Calculated properties

HSE06 on r2SCAN+rVV10 geometries predicts that antipolar o-ZrO₂ (Pbca) with 6.25% Sc cation substitution compensated by 1.56% vacancies on the O sublattice (coherent with the (111) plane of the polar phase at +3% biaxial strain, in its own most stable orientation, one SQS supercell (Zr₃₀Sc₂O₆₃)) (remark: not checked against measurements; the polar phase is strongly distorted) has a relative energy with respect to the ferroelectric Pca2_1 film of 16.0 meV per formula unit.

RPA@r2SCAN on r2SCAN+rVV10 geometries gives ZrO₂ with the tetragonal P42/nmc structure (epitaxially strained to the (001) plane of the polar phase at -1% biaxial strain, in its own lowest-energy orientation) (remark: the same calculation in r2SCAN+rVV10 missed its lab check) a relative energy with respect to the ferroelectric Pca2_1 film of 25.8 meV per formula unit.

GGA-PBEsol predicts that Sr-doped tetragonal (P42/nmc) HfO₂ with Sr on 3.12% of cation sites and compensating vacancies on 1.56% of O sites (coherent with the (111) plane of the polar phase at +3% biaxial strain, in its own most stable orientation, one SQS supercell (Hf₃₁SrO₆₃)) (remark: the same calculation in r2SCAN+rVV10 missed its lab check; the tetragonal cell is distorted, and is tetragonal only on average) has a relative energy with respect to the ferroelectric Pca2_1 film of 10.0 meV per formula unit.

DFT-LDA predicts that Hf₀.₅Zr₀.₅O₂ with the monoclinic P21/c structure and 6.25% cationic substitution by Si (coherent with the (001) plane of the polar phase at -2% biaxial strain, in its own most stable orientation, one SQS supercell (Hf₁₅Zr₁₅Si₂O₆₄)) (remark: not checked against measurements; the monoclinic phase is strongly distorted) has a relative energy with respect to the ferroelectric Pca2_1 film of -26.6 meV per formula unit.

HSE06 on r2SCAN+rVV10 geometries gives Al-doped Pbcn HfO₂ (6.25 cat.% Al) with compensating O vacancies on 1.56% of O sites (coherent with the (111) plane of the polar phase at +1% biaxial strain, in its own most stable orientation, one SQS supercell (Hf₃₀Al₂O₆₃)) (remark: not checked against measurements) a relative energy with respect to the ferroelectric Pca2_1 film of 8.5 meV per formula unit.

DFT-LDA gives HfO₂ (monoclinic, P21/c) (epitaxially strained to the (001) plane of the polar phase at -3% biaxial strain, in its own lowest-energy orientation) (remark: not checked against measurements) a relative energy with respect to the ferroelectric Pca2_1 film of -41.9 meV per formula unit.

HSE06 on r2SCAN+rVV10 geometries predicts that polar orthorhombic (Pca21) ZrO2 with Ce on 6.25% of the cation sites (clamped to the polar phase's (001) plane at -1% biaxial strain, in its own lowest orientation, one quasi-random Zr30Ce2O64 cell) (remark: not checked against measurements) has a relative energy with respect to the ferroelectric Pca2_1 film of 0.0 meV per formula unit.

r2SCAN+rVV10 predicts that barium-doped ZrO₂ in the polar Pca2_1 phase, Ba on 3.12% of cation sites with compensating V_O on 1.56% of O sites (coherent with the (001) plane of the polar phase at -2% biaxial strain, in its own most stable orientation, one SQS supercell (Zr₃₁BaO₆₃)) (remark: not checked against measurements) has a relative energy with respect to the ferroelectric Pca2_1 film of -22.4 meV per formula unit.